DFT results

[r2SCAN] MoO₁₂W₃ (space group I4mm), [110] axis strained by -2.4%, remaining dimensions unchanged (remark: doubtful): me* = 0.27 m₀
[PBE] Al₂HfO₆Pb (space group P4/mmm): volume = 10.4 Å^3/atom
[PBEsol] In₄STe₅ (space group Cm): me* = 0.09 m₀
[LDA] CsPt₂Se₃ (space group R3̄m): volume = 27.0 Å^3/atom